First-principles data

crystal & system & method & remark & result \\
\hline
Zn2SnO4 (P4122) with W on 6.25% of the Zn sites (1.5×10²¹ cm⁻³) & periodic array of neutral dopants, site beside 6 O, at the undoped r2SCAN lattice, site symmetry 2, no spin-orbit coupling & HSE06 on r2SCAN geometries & not checked against measurements & doped-to-undoped band velocity ratio at the Fermi surface, corrected for supercell band folding 1; spectral weight retained by the unfolded band at E$_F$ 97 %; tungsten admixture in the band at the Fermi energy 2.1 %; projected weight of the undoped band on the atom to be replaced, at the Fermi surface 1.1 % \\
GaN (hexagonal, P63mc) with 2.78% Cl occupancy on the N site (1.2×10²¹ cm⁻³) & periodically repeated neutral dopants, lattice constants fixed at the undoped r2SCAN values, no SOC & LAK on r2SCAN geometries & not checked against measurements & doped-to-undoped band velocity ratio at the Fermi surface, corrected for supercell band folding 0.93; spectral weight retained by the unfolded band at E$_F$ 80 %; chlorine admixture in the band at the Fermi energy 0.7 %; projected weight of the undoped band on the atom to be replaced, at the Fermi surface 1.7 % \\
Cl-doped HfS$_2$ (P3̅m1), 1.04% Cl_S, 3.1×10²⁰ cm⁻³ & ordered uncharged dopants in a bulk layered crystal, r2SCAN+rVV10-optimized lattice of the undoped material, spin-orbit effects ignored & LAK on r2SCAN+rVV10 geometries & not checked against measurements & doped-to-undoped band velocity ratio at the Fermi surface, corrected for supercell band folding 0.97; spectral weight retained by the unfolded band at E$_F$ 77 %; chlorine admixture in the band at the Fermi energy 0.2 %; projected weight of the undoped band on the atom to be replaced, at the Fermi surface 0.2 % \\
MgZnO2 (Pmc21) with Ga on 6.25% of the Mg sites (1.3×10²¹ cm⁻³) & ordered alloy, periodic array of neutral dopants, at the undoped r2SCAN lattice, no spin-orbit coupling & r2SCAN & not checked against measurements & doped-to-undoped band velocity ratio at the Fermi surface, corrected for supercell band folding 0.99; spectral weight retained by the unfolded band at E$_F$ 94 %; gallium admixture in the band at the Fermi energy 4.5 %; projected weight of the undoped band on the atom to be replaced, at the Fermi surface 0.6 % \\
Cl-doped γ-InSe (space group R3m), 2% Cl on the Se sublattice, 3.4×10²⁰ cm⁻³ & layered bulk, ordered neutral dopant array, site with 3 nearest In in its layer's upper half along z, undoped-host r2SCAN+rVV10 cell, no SOC & r2SCAN on r2SCAN+rVV10 geometries & not checked against measurements & doped-to-undoped band velocity ratio at the Fermi surface, corrected for supercell band folding 0.94; spectral weight retained by the unfolded band at E$_F$ 81 %; chlorine admixture in the band at the Fermi energy 3.9 %; projected weight of the undoped band on the atom to be replaced, at the Fermi surface 0.7 % \\
BAs (F-43m) at 3.12% Cd occupancy of the B site (1.1×10²¹ Cd atoms per cm³) & periodically repeated neutral dopants, lattice constants fixed at the undoped r2SCAN values, no SOC & HSE06 on r2SCAN geometries & not checked against measurements; its carriers are neither clearly free nor bound & normalized valence-band group velocity (to the undoped band), corrected for dopant-superlattice folding, at the one-hole-per-dopant level 0.90; Bloch spectral weight retained by the unfolded valence band at the level corresponding to one hole per dopant 54 %; atom-projected Cd fraction of the valence band at E$_F$ for a hole density equal to the dopant density 10 %; share of the band on the replaced atom before doping, valence band, at the level that one hole per dopant would reach 1.4 % \\
InN (P63mc) with Si on 1.39% of the In sites (4.5×10²⁰ cm⁻³) & periodic array of neutral dopants, at the undoped r2SCAN lattice, no spin-orbit coupling & TASK on r2SCAN geometries & not checked against measurements & doped-to-undoped band velocity ratio at the Fermi surface, corrected for supercell band folding 0.99; spectral weight retained by the unfolded band at E$_F$ 98 %; silicon admixture in the band at the Fermi energy 0.3 %; projected weight of the undoped band on the atom to be replaced, at the Fermi surface 0.5 % \\
In2O3 (Ia-3) with I on 4.17% of the O sites (1.9×10²¹ cm⁻³) & periodic array of neutral dopants, at the undoped r2SCAN lattice, no spin-orbit coupling & TASK on r2SCAN geometries & not checked against measurements & doped-to-undoped band velocity ratio at the Fermi surface, corrected for supercell band folding 0.97; spectral weight retained by the unfolded band at E$_F$ 87 %; iodine admixture in the band at the Fermi energy 3.1 %; projected weight of the undoped band on the atom to be replaced, at the Fermi surface 1.9 % \\
InP (space group F-43m) doped with 6.1×10²⁰ cm⁻³ As occupying 3.12% of the P sublattice & periodically repeated neutral impurity, at the pure host's r2SCAN+rVV10 lattice constants, SOC not included & r2SCAN & not checked against measurements & relative conduction band velocity at E$_F$ assuming one electron per dopant (doped over undoped, with the dopant-array band-folding correction) 1; spectral weight retained by the unfolded CB at the energy that one electron per dopant would fill it to 100 %; As character of the conduction band at the Fermi level corresponding to one electron per dopant 1.1 %; wavefunction weight of the undoped conduction band on the replaced atom, at the nominal Fermi level for one electron per impurity atom 1.2 % \\
Si$_3$Ge:Pb (P-4m2, [Pb] = 3.8×10²⁰ cm⁻³, 3.12% of Ge sites) & periodically doped ordered alloy, neutral impurities, r2SCAN cell parameters from before doping, excluding SOC & r2SCAN & not checked against measurements & relative conduction band velocity at E$_F$ assuming one electron per dopant (doped over undoped, with the dopant-array band-folding correction) 1.01; spectral weight retained by the unfolded CB at the energy that one electron per dopant would fill it to 99 %; Pb character of the conduction band at the Fermi level corresponding to one electron per dopant 1.9 %; wavefunction weight of the undoped conduction band on the replaced atom, at the nominal Fermi level for one electron per impurity atom 1.3 % \\
InGaZnO$_4$:Sr (R3m) at a doping concentration of 7.7×10²⁰ cm⁻³ (6.25% of Zn replaced) & Ga/Zn layer-ordered crystal, periodic neutral dopants on C$_s$ sites, pristine r2SCAN cell, no SOC & TASK on r2SCAN geometries & not checked against measurements & relative conduction band velocity at E$_F$ assuming one electron per dopant (doped over undoped, with the dopant-array band-folding correction) 0.99; spectral weight retained by the unfolded CB at the energy that one electron per dopant would fill it to 98 %; Sr character of the conduction band at the Fermi level corresponding to one electron per dopant 0.2 %; wavefunction weight of the undoped conduction band on the replaced atom, at the nominal Fermi level for one electron per impurity atom 0.5 % \\
antimony-doped In$_2$O$_3$ (Ia-3) containing 9.5×10²⁰ cm⁻³ of substitutional Sb_In (3.12% of that sublattice) & periodic supercell, dopant charge state q = 0, site next to 6 O, undoped r2SCAN cell parameters, site point group -3, SOC not included & HSE06 on r2SCAN geometries & not checked against measurements; another form is close in energy, and other methods may prefer it & doped-to-undoped band velocity ratio at the Fermi surface, corrected for supercell band folding 1.03; spectral weight retained by the unfolded band at E$_F$ 84 %; antimony admixture in the band at the Fermi energy 6.8 %; projected weight of the undoped band on the atom to be replaced, at the Fermi surface 1.7 % \\
GaP (space group F-43m) doped with 3.9×10²⁰ cm⁻³ Te occupying 1.56% of the P sublattice & periodically repeated neutral dopants, lattice constants fixed at the undoped r2SCAN values, no SOC & r2SCAN & not checked against measurements & doped-to-undoped band velocity ratio at the Fermi surface, corrected for supercell band folding 1; spectral weight retained by the unfolded band at E$_F$ 94 %; tellurium admixture in the band at the Fermi energy 1.7 %; projected weight of the undoped band on the atom to be replaced, at the Fermi surface 0.6 % \\
Si3Ge (P-4m2) with O on 2.08% of the Si sites (7.5×10²⁰ cm⁻³) & ordered alloy, periodic array of neutral dopants, site beside 2 Si and 2 Ge, at the undoped r2SCAN lattice, site symmetry mm2, no spin-orbit coupling & HSE06 on r2SCAN geometries & not checked against measurements & relative conduction band velocity at E$_F$ assuming one electron per dopant (doped over undoped, with the dopant-array band-folding correction) 0.91; spectral weight retained by the unfolded CB at the energy that one electron per dopant would fill it to 86 %; O character of the conduction band at the Fermi level corresponding to one electron per dopant 1.3 %; wavefunction weight of the undoped conduction band on the replaced atom, at the nominal Fermi level for one electron per impurity atom 1.5 % \\
GaP (F-43m) with C on 3.12% of the P sites (7.7×10²⁰ cm⁻³) & periodic array of neutral dopants, at the undoped r2SCAN lattice, no spin-orbit coupling & LAK on r2SCAN geometries & not checked against measurements & doped-to-undoped band velocity ratio at the Fermi surface, corrected for supercell band folding 0.98; spectral weight retained by the unfolded band at E$_F$ 98 %; carbon admixture in the band at the Fermi energy 2.3 %; projected weight of the undoped band on the atom to be replaced, at the Fermi surface 2.3 % \\
SrTiO$_3$ in the cubic Pm-3m structure with 3.7% of the Ti atoms replaced by Sb (6.2×10²⁰ cm⁻³) & periodically repeated neutral dopants, lattice constants fixed at the undoped r2SCAN values, no SOC & LAK on r2SCAN geometries & not checked against measurements; forms that distort the whole host were lower & doped-to-undoped band velocity ratio at the Fermi surface, corrected for supercell band folding 0.98; spectral weight retained by the unfolded band at E$_F$ 89 %; antimony admixture in the band at the Fermi energy 0.1 %; projected weight of the undoped band on the atom to be replaced, at the Fermi surface 3.6 % \\
Si$_3$Ge:In (P-4m2, [In] = 1.9×10²⁰ cm⁻³, 0.521% of Si sites) & ordered alloy, periodic neutral dopants, 2Si+2Ge neighbor site, undoped r2SCAN lattice parameters, site sym. mm2, w/o SOC & LAK on r2SCAN geometries & not checked against measurements; another form is close in energy, and other methods may prefer it; the mass is rough, as the band is strongly mixed & doped-to-undoped band velocity ratio at the Fermi surface, corrected for supercell band folding 0.88 \\
wurtzite CdS (P63mc) with Br on 2.78% of the S sites (5.5×10²⁰ cm⁻³) & periodic array of neutral dopants, at the undoped r2SCAN+rVV10 lattice, no spin-orbit coupling & LAK on r2SCAN geometries & not checked against measurements & doped-to-undoped band velocity ratio at the Fermi surface, corrected for supercell band folding 0.99; spectral weight retained by the unfolded band at E$_F$ 99 %; bromine admixture in the band at the Fermi energy 1.3 %; projected weight of the undoped band on the atom to be replaced, at the Fermi surface 1.4 % \\
α-Ga$_2$O$_3$ (R-3c) with a 6.25% Al fraction on the Ga sublattice (2.6×10²¹ cm⁻³) & periodically repeated neutral dopants, lattice constants fixed at the undoped r2SCAN values, no SOC & LAK on r2SCAN geometries & not checked against measurements & relative conduction band velocity at E$_F$ assuming one electron per dopant (doped over undoped, with the dopant-array band-folding correction) 0.99; spectral weight retained by the unfolded CB at the energy that one electron per dopant would fill it to 98 %; Al character of the conduction band at the Fermi level corresponding to one electron per dopant 0.8 %; wavefunction weight of the undoped conduction band on the replaced atom, at the nominal Fermi level for one electron per impurity atom 3.3 % \\
GaAlAs$_2$:Be (P-4m2, [Be] = 3.4×10²⁰ cm⁻³, 3.12% of Al sites) & periodically doped ordered alloy, neutral impurities, r2SCAN cell parameters from before doping, excluding SOC & r2SCAN & not checked against measurements & doped-to-undoped band velocity ratio at the Fermi surface, corrected for supercell band folding 0.99; spectral weight retained by the unfolded band at E$_F$ 98 %; beryllium admixture in the band at the Fermi energy 0.5 %; projected weight of the undoped band on the atom to be replaced, at the Fermi surface 0.2 % \\
AlSb (F-43m) with Cd on 6.25% of the Al sites (1.1×10²¹ cm⁻³) & periodic array of neutral dopants, at the undoped r2SCAN+rVV10 lattice, no spin-orbit coupling & HSE06 on r2SCAN geometries & not checked against measurements & doped-to-undoped band velocity ratio at the Fermi surface, corrected for supercell band folding 0.99; spectral weight retained by the unfolded band at E$_F$ 75 %; cadmium admixture in the band at the Fermi energy 4.3 %; projected weight of the undoped band on the atom to be replaced, at the Fermi surface 0.9 % \\
3C-SiC:Ti (F-43m, [Ti] = 3.0×10²¹ cm⁻³, 6.25% of Si sites) & periodically repeated neutral dopants, lattice constants fixed at the undoped r2SCAN values, no SOC & HSE06 on r2SCAN geometries & not checked against measurements & relative conduction band velocity at E$_F$ assuming one electron per dopant (doped over undoped, with the dopant-array band-folding correction) 0.87; spectral weight retained by the unfolded CB at the energy that one electron per dopant would fill it to 74 %; Ti character of the conduction band at the Fermi level corresponding to one electron per dopant 29 %; wavefunction weight of the undoped conduction band on the replaced atom, at the nominal Fermi level for one electron per impurity atom 4.7 % \\
substitutionally Sn-doped MgZnO$_2$ (Pmc21, 6.25% of Zn sites, 1.3×10²¹ cm⁻³) & periodically doped ordered alloy, neutral impurities, r2SCAN cell parameters from before doping, excluding SOC & TASK on r2SCAN geometries & not checked against measurements & relative conduction band velocity at E$_F$ assuming one electron per dopant (doped over undoped, with the dopant-array band-folding correction) 0.86; spectral weight retained by the unfolded CB at the energy that one electron per dopant would fill it to 72 %; Sn character of the conduction band at the Fermi level corresponding to one electron per dopant 7.3 %; wavefunction weight of the undoped conduction band on the replaced atom, at the nominal Fermi level for one electron per impurity atom 2.1 % \\
AlAs (space group F-43m) doped with 6.8×10²⁰ cm⁻³ Se occupying 3.12% of the As sublattice & periodically repeated neutral dopants, lattice constants fixed at the undoped r2SCAN values, no SOC & TASK on r2SCAN geometries & not checked against measurements & doped-to-undoped band velocity ratio at the Fermi surface, corrected for supercell band folding 1.01; spectral weight retained by the unfolded band at E$_F$ 92 %; selenium admixture in the band at the Fermi energy 3.4 %; projected weight of the undoped band on the atom to be replaced, at the Fermi surface 1.4 % \\
BAs (F-43m) at 6.25% Si occupancy of the As site (2.3×10²¹ Si atoms per cm³) & periodically repeated neutral dopants, lattice constants fixed at the undoped r2SCAN values, no SOC & r2SCAN & not checked against measurements & doped-to-undoped band velocity ratio at the Fermi surface, corrected for supercell band folding 0.97; spectral weight retained by the unfolded band at E$_F$ 90 %; silicon admixture in the band at the Fermi energy 5.9 %; projected weight of the undoped band on the atom to be replaced, at the Fermi surface 3.5 % \\
BP (F-43m) at 6.25% C occupancy of the P site (2.7×10²¹ C atoms per cm³) & periodically repeated neutral dopants, lattice constants fixed at the undoped r2SCAN values, no SOC & HSE06 on r2SCAN geometries & not checked against measurements & doped-to-undoped band velocity ratio at the Fermi surface, corrected for supercell band folding 1.01; spectral weight retained by the unfolded band at E$_F$ 98 %; carbon admixture in the band at the Fermi energy 4.1 %; projected weight of the undoped band on the atom to be replaced, at the Fermi surface 3.6 % \\
Se-doped InAlP$_2$ (P4̅m2), 6.25% Se_P, 1.4×10²¹ cm⁻³ & periodically doped ordered alloy, neutral impurities, r2SCAN cell parameters from before doping, excluding SOC & TASK on r2SCAN geometries & not checked against measurements & doped-to-undoped band velocity ratio at the Fermi surface, corrected for supercell band folding 0.96; spectral weight retained by the unfolded band at E$_F$ 95 %; selenium admixture in the band at the Fermi energy 3.4 %; projected weight of the undoped band on the atom to be replaced, at the Fermi surface 2.4 % \\
α-Ga$_2$O$_3$ (R-3c) with a 3.12% Hf fraction on the Ga sublattice (1.3×10²¹ cm⁻³) & periodically repeated neutral dopants, lattice constants fixed at the undoped r2SCAN values, no SOC & LAK on r2SCAN geometries & not checked against measurements & doped-to-undoped band velocity ratio at the Fermi surface, corrected for supercell band folding 0.98; spectral weight retained by the unfolded band at E$_F$ 97 %; hafnium admixture in the band at the Fermi energy 1.0 %; projected weight of the undoped band on the atom to be replaced, at the Fermi surface 1.7 % \\
Zn$_2$SnO$_4$ (P$_{4122}$) doped with 3.1×10^21 cm^-3 Sb on Zn sites (12.5% substitution) & periodic supercell, dopant charge state q = 0, site next to 4 O, undoped r2SCAN cell parameters, site point group 2, SOC not included & r2SCAN & not checked against measurements; its carriers are neither clearly free nor bound & relative conduction band velocity at E$_F$ assuming one electron per dopant (doped over undoped, with the dopant-array band-folding correction) 0.76; spectral weight retained by the unfolded CB at the energy that one electron per dopant would fill it to 66 %; Sb character of the conduction band at the Fermi level corresponding to one electron per dopant 11 %; wavefunction weight of the undoped conduction band on the replaced atom, at the nominal Fermi level for one electron per impurity atom 3.3 % \\
β-Ga2O3 (C2/m) with Nb on 1.67% of the Ga sites (6.3×10²⁰ cm⁻³) & periodic array of neutral dopants, site beside 6 O, at the undoped r2SCAN lattice, site symmetry m, no spin-orbit coupling & LAK on r2SCAN geometries & not checked against measurements; dopant states pin the Fermi level, so the carrier count is an estimate & relative conduction band velocity at E$_F$ assuming one electron per dopant (doped over undoped, with the dopant-array band-folding correction) 0.94; spectral weight retained by the unfolded CB at the energy that one electron per dopant would fill it to 93 %; Nb character of the conduction band at the Fermi level corresponding to one electron per dopant 5.2 %; wavefunction weight of the undoped conduction band on the replaced atom, at the nominal Fermi level for one electron per impurity atom 0.9 % \\
substitutionally Sb-doped MgZnO$_2$ (Pmc21, 12.5% of Mg sites, 2.6×10²¹ cm⁻³) & ordered alloy host, neutral periodic dopants, undoped r2SCAN lattice kept, Wyckoff site symmetry m, no SOC & HSE06 on r2SCAN geometries & not checked against measurements; the host is distorted throughout the cell; another form is close in energy, and other methods may prefer it & relative conduction band velocity at E$_F$ assuming one electron per dopant (doped over undoped, with the dopant-array band-folding correction) 0.57; spectral weight retained by the unfolded CB at the energy that one electron per dopant would fill it to 65 %; Sb character of the conduction band at the Fermi level corresponding to one electron per dopant 23 %; wavefunction weight of the undoped conduction band on the replaced atom, at the nominal Fermi level for one electron per impurity atom 1.1 % \\
Zn$_2$SnO$_4$ (P$_{4122}$) doped with 1.5×10^21 cm^-3 F on O sites (3.12% substitution) & q = 0 dopants repeated periodically, site bonded to 3 Zn and 1 Sn, r2SCAN lattice constants of the undoped host, site point group 1, spin-orbit omitted & LAK on r2SCAN geometries & not checked against measurements; another form is close in energy, and other methods may prefer it & doped-to-undoped band velocity ratio at the Fermi surface, corrected for supercell band folding 0.99; spectral weight retained by the unfolded band at E$_F$ 98 %; fluorine admixture in the band at the Fermi energy 1.2 %; projected weight of the undoped band on the atom to be replaced, at the Fermi surface 1.6 % \\